Calculated properties

DFT (r2SCAN) predicts that K4SnO4 (P-1) has a G-modulus of 15.6 GPa, an E of 41.3 GPa, a Poisson's ratio of 0.32, a volumetric mass density of 3.13 g/cm³, a bulk modulus under hydrostatic loading of 37.8 GPa and a universal anisotropy of 0.57. Measurements on it find a density of 3.12 g/cm³.

DFT (r2SCAN) gives Ag2OF2 (C2/m) a G-modulus of 4.5 GPa, an E of 13.0 GPa, a Poisson's ratio of 0.42, a volumetric mass density of 5.77 g/cm³, a bulk modulus under hydrostatic loading of 21.5 GPa and a universal anisotropy of 8.1.

DFT (r2SCAN) gives half-Heusler VCoSn (F-43m) a G-modulus of 63.5 GPa, an E of 169 GPa, a Poisson's ratio of 0.33, a volumetric mass density of 7.94 g/cm³, a bulk modulus under hydrostatic loading of 163 GPa and a universal anisotropy of 0.47.

DFT (r2SCAN) gives Ca2Pd6ZnB (R-3m) a G-modulus of 40.1 GPa, an E of 107 GPa, a Poisson's ratio of 0.33, a volumetric mass density of 7.48 g/cm³, a bulk modulus under hydrostatic loading of 106 GPa and a universal anisotropy of 0.85.

r2SCAN+U predicts that CaV(BO3)2 (P-1) has a G-modulus of 57.9 GPa, an E of 152 GPa, a Poisson's ratio of 0.31, a volumetric mass density of 3.37 g/cm³, a bulk modulus under hydrostatic loading of 125 GPa and a universal anisotropy of 1.9.

DFT (r2SCAN) predicts that BaMg2Si2 (I4/mmm) has a G-modulus of 45.2 GPa, an E of 106 GPa, a Poisson's ratio of 0.17, a volumetric mass density of 3.37 g/cm³, a bulk modulus under hydrostatic loading of 53.0 GPa and a universal anisotropy of 0.23.

r2SCAN+U gives inverse spinel NiFe2O4 (Imma) a G-modulus of 75.8 GPa, an E of 202 GPa, a Poisson's ratio of 0.33, a volumetric mass density of 5.34 g/cm³, a bulk modulus under hydrostatic loading of 198 GPa and a universal anisotropy of 0.21. Experiment gives NiFe2O4 (Fd-3m) a shear modulus of 73.4 GPa (polycrystal, 298 K), a Young's modulus of 180 GPa and a Poisson's ratio of 0.327 (polycrystal, 298 K). Experiment gives NiFe2O4 (spinel, Fd-3m) a density of 5.38 g/cm³ (298 K). Experiment gives NiFe2O4 (trevorite, Fd-3m) a bulk modulus of 182.3 GPa (adiabatic, ultrasonic).

r2SCAN+rVV10 predicts that C6H13NO3 (P-1) has a G-modulus of 5.8 GPa, an E of 14.9 GPa, a Poisson's ratio of 0.28, a volumetric mass density of 1.35 g/cm³, a bulk modulus under hydrostatic loading of 10.3 GPa and a universal anisotropy of 3.1.

DFT (r2SCAN) predicts that BaSrCu2O4 (P4/mmm) has a G-modulus of 68.5 GPa, an E of 172 GPa, a Poisson's ratio of 0.26, a volumetric mass density of 6.13 g/cm³, a bulk modulus under hydrostatic loading of 115 GPa and a universal anisotropy of 0.40.

DFT (r2SCAN) gives Ir5CuGa4 (P4/mmm) a G-modulus of 92.2 GPa, an E of 246 GPa, a Poisson's ratio of 0.33, a volumetric mass density of 15.9 g/cm³, a bulk modulus under hydrostatic loading of 247 GPa and a universal anisotropy of 0.02.

DFT (r2SCAN) predicts that LaInGaSn (Pmmm) has a G-modulus of 31.9 GPa, an E of 81.1 GPa, a Poisson's ratio of 0.27, a volumetric mass density of 7.17 g/cm³, a bulk modulus under hydrostatic loading of 59.0 GPa and a universal anisotropy of 0.13.

DFT (r2SCAN) predicts that HfRh2Pt (P4/mmm) has a G-modulus of 135 GPa, an E of 344 GPa, a Poisson's ratio of 0.27, a volumetric mass density of 15.7 g/cm³, a bulk modulus under hydrostatic loading of 247 GPa and a universal anisotropy of 0.31.

DFT (r2SCAN) gives TaNb6Mo5 (Cmmm) a G-modulus of 65.7 GPa, an E of 179 GPa, a Poisson's ratio of 0.36, a volumetric mass density of 9.98 g/cm³, a bulk modulus under hydrostatic loading of 218 GPa and a universal anisotropy of 0.83.

r2SCAN+U predicts that MgNiSiO4 (Pnma) has a G-modulus of 84.8 GPa, an E of 214 GPa, a Poisson's ratio of 0.26, a volumetric mass density of 4.07 g/cm³, a bulk modulus under hydrostatic loading of 147 GPa and a universal anisotropy of 0.17.

DFT (r2SCAN) predicts that SrCo4As12 (Im-3) has a G-modulus of 77.4 GPa, an E of 189 GPa, a Poisson's ratio of 0.22, a volumetric mass density of 7.01 g/cm³, a bulk modulus under hydrostatic loading of 114 GPa and a universal anisotropy of 0.10.

DFT (r2SCAN) predicts that HfZrTiPd4As4 (Pm) has a G-modulus of 54.1 GPa, an E of 143 GPa, a Poisson's ratio of 0.33, a volumetric mass density of 8.92 g/cm³, a bulk modulus under hydrostatic loading of 135 GPa and a universal anisotropy of 0.24.